Calculated properties

Task: estimate the result of a mean-field microkinetic model on r2SCAN+rVV10//rev-vdW-DF2 (worse than guessing on published processes) for thermal ALD of NiAl on Al-terminated NiAl(100) from Ni(tmeda)Cl2, then AlH3(N(CH3)3) (doses: 10 Pa for 2 s then 100 Pa for 10 s, with 5 s purges, tmeda: tetramethylethylenediamine) (remark: this model missed its lab check; growth from the precursor alone may be false; the precursor already loosens a ligand as it lands; the model has no sink for the precursor's carbon, so any that stays limits growth; the precursor may be bound too weakly, as this method favours another spin; saturation is unsure, as dense layers rebuild the surface; the cycles deposit an excess of the co-reactant's metal, off the film's composition, with solid AlN favoured; the amount may depend on the film's assumed reach; not yet steady).
Answer: net growth per cycle of aluminum at a deposition temperature of 300 °C 62000 atoms/nm² and net growth per cycle of nickel at a deposition temperature of 300 °C 19 atoms/nm²